First-principles data

| formula | space group | system | method | lowest zone-center optical phonon frequency (negative if imaginary) [cm⁻¹] |
|---|---|---|---|---|
| CoNa5O2S | P4/mmm | -1% isotropic strain within the (001) plane | MACE-MPA-0 (machine-learned potential) | 77.82 |